Formula	Space group	Case	Theory	Remark	Result
F_O-doped cubic SrTiO$_3$ (Pm-3m) at 4.17% O-site occupancy (2.1×10^21 cm^-3)	-	periodic arrangement of neutral dopant atoms, cell size and shape as in the undoped r2SCAN bulk	DFT (r2SCAN)	not checked against measurements; forms that distort the whole host were lower	SOC correction to E$_F$ − E$_C$ in a rigid-band model of the pristine host at equal electron density 0.010 eV
near-interface O vacancy complexed with 2 H atoms for SiO$_2$ on the polar faces of GaN	-	2.5 Å deep in a-SiO$_2$ on Ga-face GaN (0001), interface 1	DFT (r2SCAN)	one site in one model; the defect moves or rebonds away from this site; this method missed its lab check	O-H bond length, charge state +2 1.000 angstrom; harmonic wavenumber of the O-H stretching vibration for charge state +2 3137 cm^-1; anharmonic O-H stretch wavenumber, charge state +2 2814 cm^-1; harmonic O-D bond-stretching wavenumber, charge state q = +2 2283 cm^-1; anharmonic O-D stretching frequency, charge state +2 2115 cm^-1
an O vacancy near the interface of monoclinic HfO2(001) on amorphous SiO2	-	1.5 Å into the monoclinic HfO2 from interface 1	DFT (r2SCAN)	one site in one model; a metastable level in HSE06; the defect moves or rebonds away from this site; the same calculation in HSE06 missed its lab check	ε(+2/+1) − E$_{VBM}$ (monoclinic HfO$_2$) 3.44 eV; ε(-1/-2) − E$_{VBM}$ (monoclinic HfO$_2$) 4.49 eV
cubic RhAl (rhodium aluminide)	Pm-3m	Mo on the Al site ($\mathrm{Mo_{Al}}$), rich limits from the elemental reference phases or the onset of spontaneous vacancy formation, neglecting secondary compound phases	PBEsol on r²SCAN geometries	not checked against measurements	solution energy of Mo under Rh-rich conditions, relative to bulk Mo 1.52 eV; solution energy of Mo under Al-rich conditions, relative to bulk Mo 3.45 eV
pristine (110) surface of rutile GeO$_2$	-	ordered monolayer of the amine C4H11N (R-NH2 → RNH2*, R = butyl)	BEEF-vdW on rev-vdW-DF2 geometries	this kind of calculation missed its lab check; sensitive to the slab's thickness; at one density or more, not every molecule is bonded to the surface	most favourable monolayer density in terms of energy per molecule (of 2.8, 3.74 and 4.2) 2.80 molecules/nm²
H transfer from adsorbed NH$_3$ to adsorbed acac, giving Hacac* + NH$_2$*, on Rh(100)	-	Hacac: acetylacetone (enol), acac: acetylacetonate	rev-vdW-DF2	not checked against measurements	ΔE of reaction with adsorbates at infinite separation -0.20 eV
amorphous In-Ga-Zn oxide (In:Ga:Zn = 1:2:1)	-	Zn atom (neighbours O at 2.01, 2.02, 2.03 and 2.07 Å; nearest metal Ga at 2.73 Å; 2.53 Å from the defect) at an O vacancy holding one H (charge 0; as H on metal; the missing O was bonded to 2 Ga and 1 Zn; nearest metals Ga at 1.7 Å, Ga at 1.9 Å, Zn at 2.6 Å, Ga at 3.0 Å and Ga at 3.2 Å)	DFT (r2SCAN)	not checked against measurements; a learned potential made the glass; it may ionize in a larger cell; the isotropic part lacks core polarization; this form is never the stable one in HSE06	⁶⁷Zn isotropic hf coupling 88.0 MHz; ⁶⁷Zn hyperfine tensor eigenvalue closest to zero 81.0 MHz; ⁶⁷Zn hyperfine principal value (intermediate in magnitude) 84.0 MHz; principal value of A(⁶⁷Zn) with the largest magnitude 99.0 MHz
HCl/m-WO$_3$(001) at a coverage of 3.7 HCl per nm², starting from the clean surface	-	removal of one surface atom as WO2Cl2(g), 1.08 nm² surface cell	r²SCAN+rVV10	not checked against measurements; an upper bound	removal energy at the easiest site found, with any ligands taken from the surface 4.14 eV